Relaxed structures from a DFT study of a free-standing (101) film of 5 cation layers cut from tetragonal (P42/nmc) Hf0.5Zr0.5O2; indexed on a 3.6 × 3.6 × 5.2 Å cell, Hf and Zr in alternate planes, 1×2 cell, bare

They can include metastable forms, forms that only their symmetry keeps from distorting, and reference structures, such as a clean host or a free molecule. Many lattices were held, and may come from another functional. Learned potentials proposed many of the starting structures, and made any amorphous part.

A film (20 Hf, 80 O and 20 Zr atoms), relaxed in r2SCAN+rVV10:
120
Lattice="7.1594 0 0 7.1594 12.5941 0 0 0 28.2" pbc="T T F"
O 3.245 0.085 7.022
O 7.603 6.096 7.092
O 10.709 6.573 7.27
O 7.151 0.312 7.386
O 12.233 10.006 7.424
O 8.767 10.289 7.397
O 2.078 3.545 7.487
O 5.503 3.576 7.662
Zr 2.002 1.29 7.948
Hf 6.913 10.803 8.005
Zr 8.753 7.463 8.081
O 6.998 8.514 8.1
Hf 7.449 4.46 8.171
Hf 3.738 4.705 8.152
Zr 5.044 7.885 8.201
Hf 10.498 10.968 8.159
Zr 5.708 1.493 8.37
O 10.405 8.706 8.746
O 12.417 12.12 8.922
O 3.686 1.873 9.009
O 7.481 2.364 8.988
O 5.351 5.946 8.973
O 9.067 5.657 9.094
O 9.058 12.263 9.216
O 6.977 10.531 9.99
O 3.796 4.208 10.125
O 7.107 4.557 10.24
O 8.592 7.933 10.305
O 5.256 8.269 10.278
O 10.78 10.73 10.32
O 5.68 1.532 10.54
Hf 10.449 8.753 10.946
O 1.889 1.599 11.044
Zr 5.214 5.574 11.037
Zr 12.655 11.862 10.958
Hf 3.807 2.391 11.078
Hf 7.332 2.689 11.167
Zr 8.705 5.824 11.189
O 10.616 6.608 11.213
Zr 9.18 12.048 11.225
Hf 6.982 8.877 11.261
O 6.871 6.7 11.73
O 3.884 0.263 11.876
O 8.842 10.008 11.857
O 7.236 12.386 11.948
O 5.425 3.699 11.985
O 8.844 3.968 12.021
O 12.667 10.142 12.144
O 10.595 8.542 13.006
O 7.242 2.176 13.177
O 3.523 2.487 13.196
O 5.063 5.93 13.345
O 8.86 6.305 13.308
O 7.232 8.678 13.336
O 9.239 12.064 13.524
Hf 6.909 6.694 13.996
Zr 9.101 9.832 13.954
O 12.602 12.147 13.965
Hf 0.225 0.328 14.056
Hf 3.712 0.637 14.118
Zr 8.796 3.503 14.066
Zr 5.15 3.769 14.121
O 7.058 4.586 14.213
Zr 12.763 10 14.192
Hf 10.588 6.869 14.254
O 3.302 4.645 14.689
O 7.442 10.795 14.831
O 1.831 1.634 14.939
O 5.3 7.984 14.869
O 10.836 10.384 14.918
O 5.205 1.924 15.006
O 9.147 8.154 15.182
O 7.078 6.557 16.046
O 3.577 0.143 16.171
O 7.109 0.404 16.163
O 8.63 3.871 16.316
O 5.306 4.308 16.281
O 10.846 6.655 16.342
O 12.826 10.003 16.483
Zr 5.542 7.818 16.947
Zr 5.189 1.432 17.016
Hf 3.336 4.65 16.961
O 9.038 10.132 16.959
Hf 10.977 10.875 16.981
Zr 1.587 1.693 17.097
O 3.47 2.539 17.129
Zr 9.211 7.925 17.241
Hf 7.288 11.15 17.161
Hf 7.038 4.842 17.256
O 6.864 2.58 17.658
O 8.914 5.933 17.891
O 7.277 8.432 17.944
O 11.062 8.796 17.861
O 12.561 12.144 17.888
O 8.637 12.492 18.104
O 5.603 6.17 18.209
O 3.542 4.436 18.969
O 10.62 11.053 19.052
O 5.048 1.744 19.181
O 1.705 2.236 19.185
O 7.059 10.759 19.237
O 7.268 4.552 19.287
O 9.291 8.005 19.463
Hf 6.827 2.595 19.789
Hf 7.453 8.813 19.96
Hf 10.882 9.269 20.045
Zr 12.295 12.196 20.025
Zr 9.187 5.703 20.081
O 5.486 8.261 20.061
Zr 8.804 12.04 20.077
Hf 3.413 2.8 20.208
Zr 5.59 5.858 20.207
O 7.036 0.585 20.556
O 3.3 0.601 20.704
O 5.381 3.715 20.822
O 3.766 6.39 20.84
O 7.422 6.736 20.754
O 8.952 10.125 20.872
O 11.972 10.64 21.131
O 9.335 3.997 21.178
